barium arsenide Ba2As (Pnma), silicon replacing arsenic (Si_As), 1 in 8 by r2SCAN+SOC (remark: doubtful: it includes the strain energy of another functional's geometry) -> substitution energy 1.78 eV